According to DFT (r2SCAN), H2 K1 O1 Sc1 (space group P4/mmm) has a calculated density of 2.48 g/cm^3.
At the DFT (r2SCAN) level, As6 Ga5 Si9 (space group P-4m2) shows a calculated density of 4.05 g/cm^3, a decomposition energy ΔEd (compound minus competing phases) of 55 meV atom⁻¹, an atomisation energy per atom of 3.86 eV per atom and a DOS at EF of 0.16 per eV per atom.
When ZnAl2S4 (Fd-3m) is measured, the density is 3.306 g/cm³ (spinel, X-ray density). At the r²SCAN+rVV10 level, spinel zinc thioaluminate shows a calculated density of 3.30 g/cm^3, a decomposition energy ΔEd (compound minus competing phases) of -39 meV atom⁻¹ and an atomisation energy per atom of 4.29 eV per atom.
At the DFT (LDA) level, Hg1 O1 Se1 Sr1 (space group R3m) shows a calculated density of 6.25 g/cm^3.
According to DFT (r2SCAN), MgHgCd (space group I4mm) has a calculated density of 8.76 g/cm^3, a decomposition energy ΔEd (compound minus competing phases) of 43 meV atom⁻¹, an atomisation energy per atom of 1.19 eV per atom and a DOS at EF of 0.25 per eV per atom.
At the r²SCAN+rVV10 level, P2 S3 Zn1 (space group P3) shows a calculated density of 2.70 g/cm^3, a decomposition energy ΔEd (compound minus competing phases) of 49 meV atom⁻¹ and an atomisation energy per atom of 3.40 eV per atom.
According to r²SCAN+rVV10, Ga4 Ge3 Pt1 Te6 (space group P-3m1) has a calculated density of 6.19 g/cm^3, a decomposition energy ΔEd (compound minus competing phases) of 46 meV atom⁻¹ and an atomisation energy per atom of 3.57 eV per atom.
According to r²SCAN+rVV10, calcium thallium lead hydride (CaTl5PbH) (space group P4/nmm) has a calculated density of 10.17 g/cm^3, a decomposition energy ΔEd (compound minus competing phases) of 36 meV atom⁻¹, an atomisation energy per atom of 2.62 eV per atom and a DOS at EF of 0.38 per eV per atom.
According to DFT (r2SCAN), osmium monoboride (space group P6_3/mmc) has a calculated density of 16.07 g/cm^3, a decomposition energy ΔEd (compound minus competing phases) of 89 meV atom⁻¹, an atomisation energy per atom of 7.33 eV per atom and a DOS at EF of 0.20 per eV per atom.
At the DFT (r2SCAN) level, 2H-LiNbS2 shows a calculated density of 4.29 g/cm^3, a decomposition energy ΔEd (compound minus competing phases) of -61 meV atom⁻¹ and an atomisation energy per atom of 4.98 eV per atom.
According to DFT (r2SCAN), Cr1 K1 O6 Sb1 (space group P2_1/m) has a calculated density of 3.38 g/cm^3, a decomposition energy ΔEd (compound minus competing phases) of 32 meV atom⁻¹ and an atomisation energy per atom of 4.43 eV per atom.
According to DFT (LDA), intermetallic ZrTi2Mo2 (space group I4/mmm) has a calculated density of 7.73 g/cm^3 and a DOS at EF of 1.45 per eV per atom.
According to DFT (LDA), zirconium niobium molybdenum nitride (ZrNb2MoN4) (space group P-6m2) has a calculated density of 8.41 g/cm^3 and a DOS at EF of 0.34 per eV per atom.
At the vdW-DF3-opt2 level, Li4AgH3 (space group P3m1) shows a calculated density of 2.85 g/cm^3, a decomposition energy ΔEd (compound minus competing phases) of 38 meV atom⁻¹ and a DOS at EF of 0.11 per eV per atom.
At the r²SCAN+rVV10 level, alpha-La3Al11 shows a calculated density of 4.06 g/cm^3, a decomposition energy ΔEd (compound minus competing phases) of -6 meV atom⁻¹, an atomisation energy per atom of 4.26 eV per atom and a DOS at EF of 0.25 per eV per atom.
At the DFT (r2SCAN) level, lithium strontium bismuth bromide (LiSrBi2Br) (space group I4/mmm) shows a calculated density of 6.70 g/cm^3, a decomposition energy ΔEd (compound minus competing phases) of 40 meV atom⁻¹, an atomisation energy per atom of 2.93 eV per atom and a DOS at EF of 0.25 per eV per atom.
According to rev-vdW-DF2, lead palladium oxide (space group Imma) has a calculated density of 9.38 g/cm^3 and a decomposition energy ΔEd (compound minus competing phases) of -19 meV atom⁻¹.
According to DFT (r2SCAN), ordered Ta0.5Nb0.5C (space group P6_3/mmc) has a calculated density of 11.09 g/cm^3, an atomisation energy per atom of 8.09 eV per atom and a DOS at EF of 0.174 per eV per atom.
According to DFT-PBEsol, perovskite-type LaRh3B has a calculated density of 10.11 g/cm^3 and a DOS at EF of 0.82 per eV per atom.
According to r²SCAN+rVV10, ordered Cd0.5Zn0.5Se (space group P-4m2) has a calculated density of 5.52 g/cm^3 and an atomisation energy per atom of 2.87 eV per atom.
According to DFT (r2SCAN), Pt2Cu2Al (space group I4/mmm) has a calculated density of 13.56 g/cm^3, an atomisation energy per atom of 5.12 eV per atom and a DOS at EF of 0.21 per eV per atom.
According to DFT-PBE, manganese arsenide (MnAs2) (space group Pnnm) has a calculated density of 7.09 g/cm^3, a decomposition energy ΔEd (compound minus competing phases) of -27 meV atom⁻¹, an atomisation energy per atom of 3.47 eV per atom and a DOS at EF of 0.39 per eV per atom.
At the DFT (r2SCAN) level, sodium magnesium bismuth antimonide (Na4Mg4Bi3Sb) (space group Pmc2_1) shows a calculated density of 4.72 g/cm^3, a decomposition energy ΔEd (compound minus competing phases) of 43 meV atom⁻¹ and an atomisation energy per atom of 2.23 eV per atom.
According to r²SCAN+rVV10, sodium magnesium nitride (NaMgN) (space group P-6m2) has a calculated density of 2.26 g/cm^3, a decomposition energy ΔEd (compound minus competing phases) of 272 meV atom⁻¹ and an atomisation energy per atom of 2.88 eV per atom.
According to DFT (r2SCAN), iridium copper zinc boride (Ir5CuZn2B2) (space group P4/mbm) has a calculated density of 15.70 g/cm^3, a decomposition energy ΔEd (compound minus competing phases) of 68 meV atom⁻¹, an atomisation energy per atom of 5.67 eV per atom and a DOS at EF of 0.36 per eV per atom.
At the DFT (r2SCAN) level, Ag3 P1 Se4 (space group Pmn2_1) shows a calculated density of 5.71 g/cm^3, a decomposition energy ΔEd (compound minus competing phases) of 2 meV atom⁻¹ and an atomisation energy per atom of 2.92 eV per atom.
At the r²SCAN+rVV10 level, CsBi(SO4)2 (space group P321) shows a calculated density of 4.44 g/cm^3, a decomposition energy ΔEd (compound minus competing phases) of 21 meV atom⁻¹ and an atomisation energy per atom of 4.38 eV per atom.
At the DFT (r2SCAN) level, RbIrO3 (space group Cmcm) shows a calculated density of 7.81 g/cm^3, an atomisation energy per atom of 4.44 eV per atom and a DOS at EF of 0.36 per eV per atom.
Experiment gives Al3 Cl1 Na4 O12 Si3 (sodalite, P-43n) a density of 2.3 g/cm³ (calculated from X-ray cell). At the DFT (r2SCAN) level, Al3 Cl1 Na4 O12 Si3 (space group P6_3) shows a calculated density of 2.11 g/cm^3, a decomposition energy ΔEd (compound minus competing phases) of 32 meV atom⁻¹ and an atomisation energy per atom of 5.69 eV per atom.
At the DFT (r2SCAN) level, intermetallic ReRhPt (space group Pnma) shows a calculated density of 18.66 g/cm^3, a decomposition energy ΔEd (compound minus competing phases) of 6 meV atom⁻¹, an atomisation energy per atom of 6.33 eV per atom and a DOS at EF of 0.69 per eV per atom.
According to DFT (r2SCAN), Cd1 Li1 P1 S3 (space group Cc) has a calculated density of 3.23 g/cm^3, a decomposition energy ΔEd (compound minus competing phases) of 101 meV atom⁻¹ and an atomisation energy per atom of 3.21 eV per atom.
At the DFT (r2SCAN) level, β-Zr2N2S shows a calculated density of 5.52 g/cm^3, a decomposition energy ΔEd (compound minus competing phases) of -181 meV atom⁻¹ and an atomisation energy per atom of 6.77 eV per atom.